At the r²SCAN on r²SCAN+rVV10 geometries level, an O atom (in C5CrO5; bonded to C) of the adsorbed product of the step Cr(CO)6 → Cr(CO)5* + CO on SiO₂(101) (α-cristobalite, single SiOH: 4.9 nm⁻²) (surface coverage 0.61 nm⁻²) (remark: the product may have lower forms) shows a Bader charge on O in the ground state of -1.17 e, an atoms-in-molecules (AIM) charge on O with the core vacancy present and its charge counted of -0.68 e and a gain in QTAIM electron population of the adsorbate due to the core hole (exaggerates the charge transfer) of 0.08.

According to r²SCAN, W on Hf's site next to Y on Zr's site in HfZrO4 [Pc] (polar orthorhombic phase, Hf and Zr in alternate (001) planes, charge +1) has a q_Bader(O) for one atom 3.8 Å from the defect center (higher of 2 distinct values at this distance) of -1.23 e and a net Bader charge of one oxygen atom located 4.1 Å from the centre of the defect of -1.34 e.

According to r²SCAN on r²SCAN+rVV10 geometries, a surface O atom (bonded to 2 Al, and to Si of the adsorbate; level with the adsorbate-free surface's top heavy atom; one of 2 alike) beside the adsorbed product of the step O-H* + O-SiH3* → (O)2SiH2* + H2 (earlier: SiH3(NiPr2) binds at O-H and loses NiPr2 as HNiPr2) on hydroxylated α-Al₂O₃(0001) surface with 15.3 bridging OH groups per nm² (surface coverage 0.73 nm⁻²) (remark: the product may have lower forms) has a Bader charge on O in the ground state of -1.65 e, an atoms-in-molecules (AIM) charge on O with the core vacancy present and its charge counted of -0.94 e and a difference between the highest and lowest initial-state O 1s shifts of like atoms of 0.13 eV.

According to r²SCAN on r²SCAN+rVV10 geometries, an O atom (bonded to N) of intact adsorbed N2O on bare TiO₂ anatase (101) surface (surface coverage 0.86 nm⁻²) (remark: less sure, as electrons probably drifted into a level that the hole pulls down) has an atoms-in-molecules (AIM) charge on O with the core vacancy present and its charge counted of -0.21 e and a gain in QTAIM electron population of the adsorbate due to the core hole (exaggerates the charge transfer) of 0.20.

At the r²SCAN on r²SCAN+rVV10 geometries level, a surface O atom (bonded to H and 3 Hf; 2.5 Å below the adsorbate-free surface's top heavy atom) beside intact adsorbed SiMe2Cl2 on HfO₂ (amorphous, 6.7 surface OH per nm²) (surface coverage 0.84 nm⁻²) (remark: one small patch, and a learned potential made the glass; at best metastable, as a reacted form is lower; a bond of the surface opens) shows a Bader charge on O in the ground state of -1.37 e and an atoms-in-molecules (AIM) charge on O with the core vacancy present and its charge counted of -0.88 e.

According to r²SCAN on r²SCAN+rVV10 geometries, a surface O atom (bonded to H and Ga, and to Zr of the adsorbate; 0.2 Å below the adsorbate-free surface's top heavy atom; one of 2 alike) beside the adsorbed product of the step O-H* + ZrCl4 → O-ZrCl3* + HCl on hydroxyl-terminated beta-Ga₂O₃ (010) surface carrying 5.8 OH/nm² at terminal sites and 5.8 OH/nm² at bridging sites (surface coverage 0.73 nm⁻²) (remark: the product may have lower forms) has a Bader charge on O in the ground state of -1.27 e and an atoms-in-molecules (AIM) charge on O with the core vacancy present and its charge counted of -0.86 e.

According to r²SCAN on r²SCAN+rVV10 geometries, an O atom (in C5HF6O2; bonded to C, and to 2 Zn of the surface) of reacted hexafluoroacetylacetone (enol) (split into C5HF6O2 (on Zn) and H (on O)) on fluorinated ZnO(101̄0) surface of wurtzite, 11.9 F per nm² (surface coverage 0.75 nm⁻²) (remark: the surface is metastable, as it has a lower form; other products may be lower) has a Bader charge on O in the ground state of -1.22 e, an atoms-in-molecules (AIM) charge on O with the core vacancy present and its charge counted of -0.75 e and a gain in QTAIM electron population of the adsorbate due to the core hole (exaggerates the charge transfer) of 0.21.

At the r²SCAN level, magnesium-site titanium paired with a magnesium vacancy (Ti_Mg–V_Mg) in MgO (q = 0) shows a mean Bader charge on 2 O atoms at 1.5 Å from the defect centre of -1.42 e, a mean Bader charge on 2 O atoms at 2.5 Å from the defect centre of -1.54 e, a mean Bader charge on 2 O atoms at 2.6 Å from the defect centre of -1.64 e, a mean Bader charge on 2 O atoms at 3.3 Å from the defect centre of -1.58 e, a mean Bader charge on 2 O atoms at 3.4 Å from the defect centre of -1.64 e and a mean Bader charge on 4 Mg atoms at 3.8 Å from the defect centre of 1.67 e.

At the r²SCAN level, C on O's site next to Mg on Zr's site in monoclinic ZrO2 [P21/c] (charge -2, on the O site with 3 Zr at 2.05 to 2.16 Å) shows a net Bader charge of one oxygen atom located 2.9 Å from the centre of the defect of -1.29 e, a net Bader charge of one oxygen atom located 3.0 Å from the centre of the defect of -1.20 e, a mean Bader charge on 2 O atoms at 3.3 Å from the defect centre of -1.34 e, a net Bader charge of one oxygen atom located 3.5 Å from the centre of the defect of -1.35 e, a net Bader charge of one zirconium atom located 3.7 Å from the centre of the defect of 2.54 e and a mean Bader charge on 2 O atoms at 3.8 Å from the defect centre of -1.38 e.

At the r²SCAN on r²SCAN+rVV10 geometries level, an O atom (bonded to N, and to Cu of the surface) of intact adsorbed Co(CO)3(NO) on bare Cu(111) surface (surface coverage 1.14 nm⁻²) shows a Bader charge on O in the ground state of -0.57 e, an atoms-in-molecules (AIM) charge on O with the core vacancy present and its charge counted of -0.49 e and a gain in QTAIM electron population of the adsorbate due to the core hole (exaggerates the charge transfer) of 0.93.

According to r²SCAN on r²SCAN+rVV10 geometries, a surface O atom (bonded to H and 2 La, and to Al of the adsorbate; 0.2 Å above the adsorbate-free surface's top heavy atom) beside the adsorbed product of the step O-H* + AlMe3 → O-AlMe2* + CH4 on hydroxylated hexagonal La₂O₃(0001) (10.0 OH/nm²) (surface coverage 0.83 nm⁻²) (remark: one of several forms of this termination; the surface is metastable, as it has a lower form; the product may have lower forms) has a Bader charge on O in the ground state of -1.44 e.